| crystal | symmetry | case | method | remark | surface energy per unit area [J/m²] |
|---|---|---|---|---|---|
| (010)-oriented orthorhombic CaLa<sub>2</sub>Ir<sub>3</sub>Sn<sub>3</sub> surface | Amm2, #38 | - | PBE | - | 0.99 |
| LaIr3B2 | C2/m | (20-1) surface | r2SCAN | - | 1.40 |
| (111)-oriented tetragonal Rh<sub>3</sub>P<sub>2</sub> surface | P-4m2, #115 | - | r2SCAN | - | 1.44 |
| (110)-oriented alpha-lead dioxide surface | Pbcn, #60 | - | r²SCAN+rVV10 | - | 1.13 |
| (0001)-oriented 1T-vanadium disulfide surface | P-3m1, #164 | - | PBE | - | 0.01 |
| (10-10)-oriented hexagonal La<sub>3</sub>Mg<sub>3</sub>Ni<sub>2</sub>Zn surface | P-62m, #189 | non-spin-polarized | r2SCAN | - | 0.91 |
| (11-2)-oriented brannerite-type magnesium metavanadate surface | - | - | r2SCAN | - | 0.94 |
| (0001)-oriented rhombohedral Rh<sub>3</sub>TlB<sub>2</sub> surface | R3m, #160 | - | r²SCAN+rVV10 | - | 0.81 |
| (21-30)-oriented hexagonal Li<sub>2</sub>Pd surface | P6/mmm, #191 | - | r2SCAN | - | 0.79 |
| (0001)-oriented hexagonal CaBeSi surface | P6<sub>3</sub>/mmc, #194 | - | r2SCAN | - | 1.26 |
| IrZn | Pm-3m | (310) surface | r2SCAN | - | 2.14 |
| La2Pd2Cd | P4/mbm | (201) surface | r²SCAN+rVV10 | - | 1.10 |
| (001)-oriented tetragonal HfGaSb surface | I4/mmm, #139 | - | r2SCAN | - | 0.61 |
| tetragonal Cs<sub>2</sub>PdBr<sub>4</sub> (cesium tetrabromopalladate(II)) | I4/mmm, #139 | (101) face | r²SCAN+rVV10 | - | 0.14 |
| (110)-oriented orthorhombic CsPaO<sub>3</sub> surface | Cmmm, #65 | - | r²SCAN+rVV10 | - | 0.65 |
| (001)-oriented D8m pentatungsten trisilicide surface | - | - | r2SCAN | - | 2.43 |
| (101)-oriented tetragonal Ba<sub>2</sub>Bi surface | I4/mmm, #139 | - | PBE | - | 0.37 |
| (001)-oriented monoclinic LiAgO<sub>2</sub> surface | P2<sub>1</sub>/c, #14 | - | r²SCAN+rVV10 | may be polar | 1.51 |
| (001)-oriented γ-Nb<sub>4</sub>N<sub>3</sub> surface | I4/mmm, #139 | - | r2SCAN | - | 1.82 |
| (001)-oriented tetragonal RaIr<sub>2</sub>Si<sub>2</sub> surface | I4/mmm, #139 | different surface termination | r2SCAN | - | 1.02 |
| Hf2ReCu | Fm-3m | (111) surface, another cut | r²SCAN+rVV10 | - | 2.44 |
| YAuPb | F-43m | (110) surface | r2SCAN | - | 1.16 |
| (10-12)-oriented trigonal Mg<sub>2</sub>BeF<sub>6</sub> surface | P-31m, #162 | different surface termination | r2SCAN | may be polar | 0.89 |
| (301)-oriented tetragonal HfV<sub>2</sub> surface | I4<sub>1</sub>/amd, #141 | - | r2SCAN | - | 2.25 |